Simulation summary

Within r2SCAN, a sheet of H2CdO2 (P-3m1) (4 layers) is found to have an E_vac − E_VBM of 4.51 eV.

TiMo₃S₈ (P6̄m2, #187) was studied in PBE+D3(BJ), where its lattice parameter a equals 3.181 Å and its lattice parameter c equals 23.91 Å.

A (001)-oriented surface of pyrite IrO₂ (9.7 Å film) was studied in r2SCAN, where its γ_surf equals 2.13 J/m^2.

Within PBEsol, In2Ga2AlAs5 (R3m) is found to have a volume per atom of 24.9 A^3/atom.